Computed values

Calculations on one impact of a neutral 5 eV O atom on bare monoclinic HfO2(-111) (incident along the normal, aimed at a point 0.1 Å from the highest Hf atom, on a line that passes 1.69 Å from O at the top and 0.10 Å from Hf 0.9 Å below the top, slab at 0 K) with PBEsol molecular dynamics (remark: not checked against measurements; one trajectory, not a mean) yield a number of ruptured substrate bonds in the final configuration of 0.00.
With r2SCAN molecular dynamics, we obtain for one impact of a neutral 25 eV He atom on bare W(100) (incident along the normal, on a line that passes 0.19 Å from W 1.5 Å below the top and 0.21 Å from W 4.7 Å below the top, slab at 0 K) (remark: not checked against measurements; one trajectory, not a mean) a number of ruptured substrate bonds in the final configuration of 0.00.
With r2SCAN molecular dynamics, we obtain for one impact of a neutral 42 eV Ar atom on (0001) plane of graphite (incident along the normal, aimed at a point 0.1 Å from the highest C atom, on a line that passes 0.10 Å from C at the top and 1.36 Å from C at the top, slab at 0 K) (remark: not checked against measurements; one trajectory, not a mean) a number of ruptured substrate bonds in the final configuration of 0.00.
With r2SCAN molecular dynamics, we obtain for one impact of a neutral 5 eV F atom on clean Ru(0001) (θi = 0° from the normal, aim point 0.1 Å off the topmost Ru, impact parameter b = 0.10 Å (top Ru) and 1.48 Å (Ru, 2.0 Å deep), T_slab = 0 K) (remark: not checked against measurements; one trajectory, not a mean) a number of ruptured substrate bonds in the final configuration of 0.00.
With r2SCAN molecular dynamics, we obtain for one impact of a neutral 14.3 eV Xe atom on clean Pt(111) (polar angle of incidence 45°, impact parameters of 1.17 Å and 1.94 Å with respect to two first-layer Pt atoms, surface temperature 0 K) (remark: not checked against measurements; one trajectory, not a mean) a number of ruptured substrate bonds in the final configuration of 0.00.
With r2SCAN molecular dynamics, we obtain for one impact of a neutral 15 eV Ar atom on (2×1)-reconstructed silicon (100) surface with one chlorine atom bonded to each dimer atom (incident along the normal, aimed at a point 0.1 Å from the highest atom, which is Cl, on a line that passes 0.10 Å from Cl 1.9 Å above the top and 0.67 Å from Si at the top, slab at 0 K) (remark: not checked against measurements; one trajectory, not a mean) a number of ruptured substrate bonds in the final configuration of 0.00.
With r2SCAN molecular dynamics, we obtain for one impact of a neutral 50 eV Ar atom on clean Cu(111) (incident along the normal, on a line that passes 0.71 Å from Cu at the top and 1.90 Å from Cu at the top, slab at 0 K) (remark: not checked against measurements; one trajectory, not a mean) a number of the slab's bonds left broken (between the atoms that remain, after relaxing) of 10 and a number of new bonds in the slab (between the atoms that remain, after relaxing) of 5.
With r2SCAN molecular dynamics, we obtain for one impact of a neutral 15 eV Ar atom on clean Mo(110) (incident along the normal, aimed at a point 0.1 Å from the middle of the widest gap between the top atoms, on a line that passes 1.56 Å from Mo at the top and 1.72 Å from Mo at the top, slab at 0 K) (remark: not checked against measurements; one trajectory, not a mean) a number of ruptured substrate bonds in the final configuration of 0.00.